Calculated properties

We ran r2SCAN+U on Au1 F5 Ni1 in C2/c and found that its largest spin moment within a sphere is 1.74 μB, its mean spin splitting in the top 1 eV of filled states is 0.029 eV, its mean spin splitting in the bottom 1 eV of empty states is 0.041 eV and its best other order less best altermagnet is 1.0 meV per magnetic atom.
When MgTi2 in I4/mmm is calculated with DFT (r2SCAN), the plasma frequency is 2.80 eV, the rms Fermi velocity is 3.26 ×10⁵ m/s, the resistivity times mean free path is 26.2 ×10⁻¹⁶ Ω m², the lowest plasma frequency is 2.09 eV, the highest plasma frequency is 3.10 eV and the resistivity times mean free path along best axis is 20.2 ×10⁻¹⁶ Ω m².
We ran r2SCAN+rVV10 on Cr1 Cu1 Te4 in P2/m and found that its mean Bader basin volume (Cu) is 14.4 Å³, its mean Bader basin volume (Cr) is 12.2 Å³ and its mean Bader basin volume (Te) is 32.6 Å³.
We ran r2SCAN shifted to the HSE06 gap + SOC on F8 Pb2 Zr1 in Pnma and found that its onset of direct absorption at 1 per μm is 6.34 eV, its calculated onset above band gap is 0.00 eV, its onset of direct absorption at 10 per μm is 6.34 eV, its direct absorption at 589 nm is 0.00 per μm and its efficiency of an ideal solar cell 0.5 μm thick by direct absorption is 0.0 %.
When Cs1 Rb2 Te2 in Cmcm is calculated with r2SCAN+rVV10, the absorption of a small sphere in water (400 to 700 nm) is 2.5 μm²/μm³ and the absorption of a small sphere in water (700 to 1350 nm) is 8.9 μm²/μm³.
We ran DFT (r2SCAN) on Ba1 Bi2 Ca2 O7 in I4/mmm and found that its mean Bader charge (Ba) is 1.64 e, its mean Bader charge (Ca) is 1.55 e, its mean Bader charge (Bi) is 2.17 e and its mean Bader charge (O) is -1.30 e.
We ran DFT (r2SCAN) on Ba2Au6SnSb in C2/m and found that its states at the Fermi level per eV per atom of its element (Ba 5d) is 0.48, its states at the Fermi level per eV per atom of its element (Au 5d) is 0.081, its states at the Fermi level per eV per atom of its element (Sn 5s) is 0.083, its states at the Fermi level per eV per atom of its element (Sn 5p) is 0.42, its states at the Fermi level per eV per atom of its element (Sb 5s) is 0.037 and its states at the Fermi level per eV per atom of its element (Sb 5p) is 0.53.
We ran DFT (r2SCAN) on Ge3 Ni2 Sc3 in Cmcm and found that its resistivity times mean free path along worst axis is 43.3 ×10⁻¹⁶ Ω m².
We ran DFT (r2SCAN) on P3 Pt2 Sr3 in Cmcm and found that its mean interband ε2 from 800 to 2500 nm is 10.
We ran DFT (r2SCAN) on bismuth dioxide (BiO2) in Pnna and found that its elastic constant (C44) is 34.2 GPa, its elastic constant (C55) is 62.9 GPa and its elastic constant (C66) is 11.1 GPa.
We ran DFT (r2SCAN) on La3Rh7Cu2 in R-3m (remark: metallic, and in good metals electrons carry most of the heat) and found that its bulk over shear modulus is 3.54, its longitudinal sound speed is 4.57 km/s, its transverse sound speed is 2.07 km/s, its mean sound speed is 2.34 km/s, its Debye temperature is 267 K and its minimum lattice thermal conductivity is 0.72 W/(m K).
We ran DFT (r2SCAN) on Co1 Fe2 in Cmmm and found that its site moments (Co) is 2.01 μB.
When Mn23 Tb6 in Fm-3m is calculated with DFT (r2SCAN) (remark: 4f moments left out), the log moment slope with log volume is 0.60 and the hydrostatic bulk modulus is 66.8 GPa.
When barium manganite (BaMnO3) in P6_3cm is calculated with r2SCAN+U, the energy of formation is -2.5 eV per atom.
We ran DFT (r2SCAN) on Au3 Sb1 Sn5 in P2/m and found that its energy of formation is -0.1 eV per atom.
When Pd3In2P in Cmcm is calculated with DFT (r2SCAN), the electrons per atom (filled shells, P 3p) is 3.5 and the band centre from the Fermi level (filled shells, P 3p) is -4.50 eV.